Calculated properties

Within rMS-RPBEl, Na₂Pd₃Se₄ (space group Fmmm, orthorhombic) is found to have a calculated Eg of 0.56 eV.